WMo2Ru5 [Fmm2]
functional: PET-OMAD-S (machine-learned potential)
heat of formation: -0.04 eV per atom

CuBiHfS4 [Imma]
functional: PBEsol
heat of formation: -0.86 eV per atom

AuPS2 [Pm], +2% biaxial strain in the (100) plane, other dimensions held
functional: rev-vdW-DF2
remark: without LO-TO splitting
highest Γ-point phonon frequency: 552 1/cm

NaCuF6 [R-3m, rhombohedral], at 1.5 GPa
functional: HSE06
mean atomic volume: 12.2 Å³/atom

Au4H4SeS3 [Cm, monoclinic], -0.8% biaxial strain in the (100) plane
functional: rVV10
E_strained − E_unstrained: 0.145 meV per atom
mean in-plane stress σ∥ (positive = tensile): -0.152 GPa

Al2BPAs2 [P3m1, trigonal]
functional: PET-MAD-S 1.6 (machine-learned potential)
C44: 49.39 GPa
νH: 0.241
Vickers hardness predicted by an empirical model: 7.817 GPa
speed of sound (longitudinal, polycrystalline): 6.534 km/s
aggregate shear-wave velocity VS: 3.817 km/s
Debye temperature (elastic): 471.2 K

CuMg2GaS4 [I-4, tetragonal]
functional: PBEsol+U
harmonic mean of the directional hole effective masses: 0.617 mₑ

TiSi3C4 [P3m1, trigonal], +2.4% uniaxial strain along [1-100], other dimensions held
functional: GFN1-xTB (tight binding)
computed energy gap: 0.53 eV

TiV3 [Fm-3m, cubic]
functional: HSE06
electronic density of states near the Fermi level (within about 0.2 eV): 1.355 states/eV per atom
avg. Fermi velocity vF: 4.162 10⁵ m/s

YZnNiSn2 [I-4m2, tetragonal]
functional: SevenNet-0 (machine-learned potential)
remark: without LO-TO splitting
highest Γ-point phonon frequency: 197 1/cm

YSc3Cu4Si4 [C2/m]
functional: PBEsol
heat of formation: -0.68 eV per atom

MnTiF6 [Fm-3m, cubic], -1% uniaxial strain along [111]
functional: MACE-MPA-0 (machine-learned potential)
mean atomic volume: 16.3 Å³/atom

NaGdSe2 [R-3m, rhombohedral]
functional: BLYP+U
highest spin magnetic moment among all atomic sites: 6.865 Bohr magnetons

ordered BeSn0.5Si0.5As2 [I-4, tetragonal], +1.6% biaxial strain in the (110) plane
functional: PBEsol
mean atomic volume: 20.8 Å³/atom

Cu2HfAs2 [P-3m1, trigonal]
functional: HSE06
remark: without LO-TO splitting
highest Γ-point phonon frequency: 221 1/cm

Rb2PbZnF6 [Fm-3m]
functional: PBEsol
C44: 11.17 GPa
νH: 0.360
speed of sound (longitudinal, polycrystalline): 3.962 km/s
aggregate shear-wave velocity VS: 1.855 km/s
Debye temperature (elastic): 240.2 K